Computed values

r2SCAN+rVV10 gives BiCa2S in R-3m, rhombohedral a mean Bader charge (Ca) of 1.44 e, a mean Bader charge (Bi) of -1.33 e and a mean Bader charge (S) of -1.56 e.
r2SCAN+rVV10 gives Cr4InCuTe8 in F-43m, cubic a net magnetic moment of 0.85 μB/atom.
r2SCAN gives Pt3Ni4Co2 in C2/m, monoclinic a net magnetic moment of 0.92 μB/atom.
r2SCAN+U predicts that Tb5V2O12 in P-1 has a volume of 12.9 Å³/atom.